DFT results

| Crystal | Space group | Functional | Remark | Mean density of states in a window of roughly ±0.2 eV centred on EF [states/eV per atom] |
|---|---|---|---|---|
| cubic In1 Nb6 Sn1 | Pm-3 | revPBE | doubtful: the k-mesh, or the interpolation on it, may be too coarse | 1.556 |
| hexagonal Cu3 Ni3 Sn2 | P-6m2 | r2SCAN meta-GGA | - | 0.495 |